We ran r2SCAN on a Zn atom (bonded to 4 O; to 5 O without the defect; 3.77 Å from the defect) at an O vacancy (charge 0; the missing O was bonded to 1 In, 1 Ga and 1 Zn; nearest metals Zn at 1.5 Å, Ga at 1.7 Å, In at 2.7 Å, Zn at 3.2 Å and Zn at 3.4 Å) in amorphous oxide with a metal composition of In:Ga:Zn = 5:1:6 (remark: not checked against measurements; a learned potential made the glass; it may ionize in a larger cell; with the core hole its sign may differ) and found that its Zn 1s binding energy shift in the initial-state approximation, relative to the Zn mean in the pristine film is 0.07 eV and its initial-state zinc 1s core-electron binding energy minus that of the same atom without the defect is 0.12 eV. When a Zn atom (neighbours O at 1.89, 1.93 and 2.01 Å; H at 1.72 Å; nearest metal Ga at 2.90 Å; 1.72 Å from the defect) at interstitial H (charge -1; as H on metal; nearest metals Zn at 1.7 Å, In at 2.2 Å, In at 2.2 Å, Ga at 2.9 Å and In at 3.3 Å) in amorphous InGaZnO4 of low density (4.75 g/cm³) is calculated with r2SCAN (remark: not checked against measurements; a learned potential made the glass; usually not the lowest form at this charge; includes a lasting rearrangement of the glass; without the cell's charged background, about 0.2 eV higher per unit of positive charge; with the core hole its sign may differ), the Zn 1s binding energy shift in the initial-state approximation, relative to the Zn mean in the pristine film is -0.20 eV and the initial-state zinc 1s core-electron binding energy minus that of the same atom without the defect is -0.38 eV. When a Zn atom (bonded to 4 O; 3.18 Å from the defect) at interstitial H (charge -1; as a hydroxyl; nearest metals Zn at 2.4 Å, In at 2.5 Å, Zn at 2.6 Å, In at 2.6 Å and Zn at 2.8 Å) in amorphous indium zinc oxide with an atomic In:Zn ratio of 1:3 is calculated with r2SCAN (remark: not checked against measurements; a learned potential made the glass; metals trap two of the electrons, and in HSE06 such forms are almost never as stable as charge +1; includes a lasting rearrangement of the glass; without the cell's charged background, about 0.2 eV higher per unit of positive charge; with the core hole its sign may differ), the Zn 1s binding energy shift in the initial-state approximation, relative to the Zn mean in the pristine film is -0.13 eV and the initial-state zinc 1s core-electron binding energy minus that of the same atom without the defect is 0.02 eV. When a Zn atom (bonded to 4 O; 3.80 Å from the defect) at an O vacancy holding one H (charge +1; as H on metal; the missing O was bonded to 4 Zn; nearest metals Zn at 2.0 Å, Zn at 2.1 Å, Zn at 2.2 Å, Zn at 2.6 Å and Zn at 3.6 Å) in amorphous indium zinc oxide with an atomic In:Zn ratio of 1:5 is calculated with r2SCAN (remark: not checked against measurements; a learned potential made the glass; includes a lasting rearrangement of the glass; without the cell's charged background, about 0.2 eV higher per unit of positive charge; with the core hole its sign may differ), the Zn 1s binding energy shift in the initial-state approximation, relative to the Zn mean in the pristine film is 1.14 eV and the initial-state zinc 1s core-electron binding energy minus that of the same atom without the defect is 0.19 eV.